First-principles data

Ba11Sb4Te5 (Cc) by HSE06 hybrid DFT => calculated min. direct gap 1.74 eV, calculated band-gap energy (incl. SOC) 1.56 eV
KNaBi2Se4 (P2/m) by HSE06 hybrid DFT => calculated min. direct gap 1.95 eV
GaZrAsO6 (P312) by HSE06 hybrid DFT => calculated min. direct gap 5.13 eV, calculated band-gap energy (incl. SOC) 4.92 eV, crystal density 5.86 g/cm^3, energy above the convex hull of competing phases 61 meV per atom
Cs7K2Ag3As2I6 (R-3m) by HSE06 hybrid DFT => calculated min. direct gap 2.34 eV, calculated band-gap energy (incl. SOC) 2.27 eV